Computed values

single palladium adatom at a close-packed step of Al(100) by transition-state theory on RPBE with r²SCAN+rVV10's prefactor (remark: the same calculation in r2SCAN+rVV10 missed its lab check on barriers) -> terrace diffusion hop rate per path at 25 °C 7.7e-05 s⁻¹, terrace diffusion hop rate per path at 100 °C 0.17 s⁻¹, terrace diffusion hop rate per path at 250 °C 1100 s⁻¹, terrace diffusion hop rate per path at 400 °C 140000 s⁻¹